DFT results

Calculations on MnPS3 (space group C2/m) with r2SCAN+rVV10 yield a bulk modulus B of 32 GPa.

With r2SCAN+U, we obtain for Sr$_{16}$Mn$_{7}$RuMo$_{8}$O$_{48}$ (space group P$\bar{1}$, No. 2) a bulk modulus B of 142 GPa.

Calculations on Hg$_{5}$Tl$_{7}$ (space group C2/m, No. 12) with r2SCAN+rVV10 yield a bulk modulus B of 36 GPa.

Calculations on LaRh3Ga2 (space group P6/mmm) with DFT-r2SCAN yield a bulk modulus B of 152 GPa.